Q: What does r2SCAN meta-GGA give for intermetallic Ni3Sn4 in C2/m (isotypic with Ni3Sn4 (b < c < a, β = 105°), stretched along [001] with all other stresses free to relax) (remark: this method missed its lab check)?
A: The ideal tensile strength (first maximum of the true stress) is 7.54 GPa and the normalised ideal strength σ_id/E is 0.052.

Q: What does DFT (PBEsol) give for an ordered alloy with W on 1 of 16 Mo sites in Mo in Im-3m (neutral Mo15W cell of symmetry Pm-3m, in tension along [100], other stresses relaxed) (remark: not checked against measurements; earlier instabilities weren't tested)?
A: The ideal tensile strength (first maximum of the true stress) is 30.1 GPa and the critical engineering strain ε_c at peak tensile stress is 12.5 %.